DFT results

According to MACE-MPA-0 (machine-learned potential), monoclinic AsOTa [P2₁/c] (remark: without LO-TO splitting) has a highest zone-center phonon frequency of 440 cm⁻¹.

At the GFN1-xTB (tight binding) level, CSi3 [P3m1] shows an elastic constant C44 of 50.80 GPa.

According to PBE, spinel N₄Sn₃ has a volume of 13.6 Å³ per atom.

At the PBE level, tetragonal AlNbO₄ [P4̄m2] shows a lowest optical phonon at the zone centre (negative if imaginary) of 53.71 cm⁻¹.